Computed values

crystal & space group & functional & computed E_gap with SO coupling [eV] \\
\hline
ZrNbW intermetallic & Imma & r2SCAN & 0.00 \\
MoS2Te4W2 & P3m1 & HSE06 & 0.00 \\
Cu6GeMoS8 & P63mc & HSE06 & 1.76 \\
magnesium zirconium antimonide (MgZrSb2) & Imm2 & HSE06 & 0.00 \\
calcium lanthanum yttrium telluride (Ca2LaYTe4) & P2/m & HSE06 & 0.00 \\
O4SbSn & I41md & r2SCAN & 0.00 \\
Hf5MnFe4 intermetallic & P4/mmm & r2SCAN & 0.00 \\
Co5PdPt2 intermetallic & I4/mmm & r2SCAN & 0.00 \\
Hf3Rh2Pd intermetallic & P4/mmm & r2SCAN & 0.00 \\
Zr6IrBi2 intermetallic & P-62m & r2SCAN & 0.00 \\
barium zirconium tantalum sulfide (Ba2ZrTaS6) & P21/c & r2SCAN & 0.00 \\
scandium osmium germanide (Sc4Os7Ge6) & Im-3m & r2SCAN & 0.00 \\